At the r²SCAN's bands fitted to HSE06's (with spin-orbit coupling) level, FeSi-type ruthenium monosilicide shows a band gap of the bands used, in HSE06 with spin-orbit coupling, negative for an overlap of 0.64 eV.